orthorhombic Mo2WNb3 (001) surface (Imma), film 13.6 angstroms in thickness by SG4 (remark: doubtful: it includes the strain energy of another functional's geometry) -> γ_surf 3.05 J/m^2
tetragonal AgPd2Hf (110) surface (P4/mmm), film 12.0 angstroms in thickness by DFT-r2SCAN -> γ_surf 1.48 J/m^2
half-Heusler CoNbGe (110) surface, film 6.0 angstroms in thickness by DFT-HSE06 (remark: doubtful: it includes the strain energy of another functional's geometry) -> γ_surf 2.76 J/m^2
CaPdNiP2 (I-4m2), (100) surface, 8.0 Å film by DFT-HSE06 (remark: doubtful: it includes the strain energy of another functional's geometry) -> γ_surf 1.06 J/m^2
trigonal GaZn2Au2Sc (11-20) surface (P-3m1), film 8.9 angstroms in thickness by DFT-HSE06 (remark: doubtful: it includes the strain energy of another functional's geometry) -> γ_surf 0.94 J/m^2
YGaF6 (Fm-3m), (001) surface, 16.2 Å film by r²SCAN+D3(BJ)-ATM -> γ_surf 0.76 J/m^2
VMnAl2 (F-43m), (110) surface, 8.3 Å film by DFT-PBEsol (remark: doubtful) -> γ_surf 2.20 J/m^2
monoclinic BiMnCa2O6 (010) surface (C2/m), film 8.3 angstroms in thickness by MACE-MPA-0 (machine-learned potential) (remark: not the ground state) -> γ_surf 1.18 J/m^2
tetragonal NiPd4Fe4 (100) surface (I4/mmm), film 8.0 angstroms in thickness by DFT-PBEsol -> γ_surf 2.14 J/m^2
trigonal Al3Ru6NbTi2 (10-10) surface (P-3m1), film 11.1 angstroms in thickness by optB86b-vdW (remark: doubtful: it includes the strain energy of another functional's geometry) -> γ_surf 2.90 J/m^2
trigonal Al5Ag (10-10) surface (P-3m1), film 7.4 angstroms in thickness by EAM (force field) -> γ_surf 1.04 J/m^2
monoclinic Sc3SiTe2 (010) surface (C2/m), film 12.0 angstroms in thickness by HSE12 (remark: doubtful: it includes the strain energy of another functional's geometry) -> γ_surf 1.47 J/m^2
MoGe2 (P6222), (0001) surface, 9.0 Å film by TM (remark: doubtful: it includes the strain energy of another functional's geometry) -> γ_surf 1.88 J/m^2
rhombohedral YLaAsSb (11-20) surface (R3m), film 8.6 angstroms in thickness by DFT-r2SCAN -> γ_surf 1.11 J/m^2
monoclinic CoV10 (100) surface (C2/m), film 10.4 angstroms in thickness by DFT-r2SCAN -> γ_surf 3.05 J/m^2
monoclinic Ga2In3PAs4 (010) surface (Cm), film 8.3 angstroms in thickness by DFT-HSE06 -> γ_surf 0.57 J/m^2
triclinic NbCaO4 (110) surface (P-1), film 11.2 angstroms in thickness by DFT-r2SCAN -> γ_surf 0.63 J/m^2
monoclinic Sn2Ni2Sr2N (010) surface (C2/m), film 10.4 angstroms in thickness by r²SCAN+rVV10 -> γ_surf 1.21 J/m^2
CdSiP2 (I-42d), (110) surface, 6.0 Å film by DFT-PBEsol -> γ_surf 0.82 J/m^2
orthorhombic AuKSe (010) surface (Cmcm), film 12.2 angstroms in thickness by DFT-r2SCAN -> γ_surf 0.24 J/m^2
monoclinic PdY2Ge (001) surface (P2_1/m), film 14.5 angstroms in thickness by PET-MAD-S 1.6 (machine-learned potential) -> γ_surf 1.43 J/m^2
cubic SnPdAuAg (110) surface (F-43m), film 9.2 angstroms in thickness by DFT-PBEsol (remark: doubtful: the cells may differ in a second way, such as a distortion that only some of them made, so their differences needn't come from the stated change) -> γ_surf 0.84 J/m^2
tetragonal Mo4W5Nb (110) surface (P4/mmm), film 6.7 angstroms in thickness by r²SCAN+SOC (remark: doubtful: it includes the strain energy of another functional's geometry) -> γ_surf 3.32 J/m^2
hcp Sn (P63/mmc), (11-20) surface, 6.7 Å film by DFT-HSE06 (remark: doubtful: it includes the strain energy of another functional's geometry) -> γ_surf 0.22 J/m^2; vs experimental value: Sn (phase not stated): mean surface energy = 0.685 J/m² (at high temperature, zero creep)